Computed values

1. amorphous In2O3, O atom (bonded to 3 In; 1.71 Å from the defect) at interstitial H (charge +1; as a hydroxyl; nearest metals In at 2.6 Å, In at 2.7 Å, In at 2.8 Å, In at 2.9 Å and In at 3.1 Å): r²SCAN (remark: such values missed their lab check; a learned potential made the glass) ¹⁷O quadrupole coupling C_Q (eQV_zz/h) 2.98 MHz, quadrupolar asymmetry parameter η_Q 0.59
2. brookite TiO2:Lu (2 Lu_Ti + 1 V_O per 16 f.u.), most stable arrangement identified, P1 cell fully relaxed at 0 GPa: HSE06 on r2SCAN+rVV10 geometries (remark: not checked against measurements; the brookite cell's phonons weren't tested; 4f levels left out) theoretical VBM–CBM gap 4.19 eV
3. the reaction Hf(NH2)Cl4* → HfCl4* + NH2* on Hf/N-terminated HfN(100): optB88-vdW//rev-vdW-DF2 (remark: this method puts whole depositions too far uphill; the program warned about an electronic state) ΔE of reaction with adsorbates at infinite separation 0.19 eV
4. Co adatom on free-standing 1H-WSe2 monolayer with a WSe_6 vacancy, one W removed with all six nearest Se: r2SCAN+rVV10 (remark: this method missed its lab check; the empty opening is metastable) binding energy at the global-minimum site with respect to the free atom, positive if bound 5.18 eV, energy change on moving one Co atom from the bulk to its most stable site -0.29 eV, lowest-energy-site energy with respect to an adatom on the pristine monolayer -3.47 eV
5. bare anatase TiO2(101), reaction Ti* + 2 Al(CH3)3(g) → [2 Al in Ti's place, with 2 CH3 adsorbed]* + Ti(CH3)4(g) at a top Ti atom (originally bonded to 5 O), 1.55 nm² cell: RPBE//r2SCAN+rVV10 (remark: not checked against measurements; a state may be metastable) conversion-step reaction energy (negative = exothermic) -0.02 eV
6. otherwise H-covered Si(110), reaction Si3H8(g) → Si3H7* + H* (dissociative adsorption) at two bonded surface atoms (bare Si and bare Si), 1.25 nm² cell: r2SCAN+rVV10 length of the new Si-Si bond in the product 2.36 Å, final length of the H-Si bond formed in the reaction 1.49 angstrom
7. InGaZnO4 in the amorphous phase, O atom (bonded to 1 In, 2 Ga and 1 Zn; 2.64 Å from the defect) at an O vacancy holding two H (charge 0; as two H on metals; the missing O was bonded to 2 Ga and 1 Zn; nearest metals Ga at 1.7 Å, Ga at 1.9 Å, Zn at 2.0 Å, Zn at 3.8 Å and In at 3.9 Å): r²SCAN (remark: such values missed their lab check; a learned potential made the glass) ¹⁷O quadrupole coupling C_Q (eQV_zz/h) 3.19 MHz, quadrupolar asymmetry parameter η_Q 0.39
8. cyclo[CH2CH2CH2CH2CH2CH2CH2CH] adsorbed on Si-terminated IrSi(011) (axes b < a < c): r2SCAN+rVV10//rev-vdW-DF2 (remark: the same calculation in rev-vdW-DF2 missed its lab check) formation energy referenced to gas-phase CH4 and H2 5.36 eV
9. amorphous In-Zn oxide (In:Zn = 5:1), O atom (bonded to 3 In; 3.64 Å from the defect) at an O vacancy holding one H (charge +1; as H on metal; the missing O was bonded to 4 In; nearest metals In at 2.0 Å, In at 2.2 Å, In at 2.8 Å, In at 3.0 Å and In at 3.6 Å): HSE06 on r2SCAN geometries (remark: such values missed their lab check; a learned potential made the glass) ¹⁷O quadrupole coupling C_Q (eQV_zz/h) 3.77 MHz
10. interstitial H in amorphous In-Ga-Zn-O with an In:Ga:Zn atomic ratio of 5:1:3, independent structural model 2 with 168 atoms: DD-PBE0 (remark: a learned potential made the glass; not checked against measurements) +1/-1 charge-state transition level measured downward from the CBM (each charge at its preferred site, non-hydride configurations excluded at -1) -0.69 eV, E_c − E(+1/-1), lowest-energy site for each charge state -0.51 eV
11. ZnO in the wurtzite structure, stress-free, lowest unconstrained path found for polarization reversal in 48 formula units: HSE06 on r2SCAN+rVV10 geometries (remark: not checked against measurements) ferroelectric switching barrier 55.7 meV per formula unit
12. bare CoSi2(111), ending in a Si-Co-Si trilayer, F atom (in F5W; bonded to W; one of 3 alike) of reacted WF6 (split into F5W (on Co and Si) and F (on Si)), coverage 0.91 per nm²: r2SCAN ΔSCF on r2SCAN+rVV10 geometries (remark: its lab check passed, but had no case like this; other products may be lower) F 1s core-level binding energy relative to E_F (calibrated against one experimental peak) 684.88 eV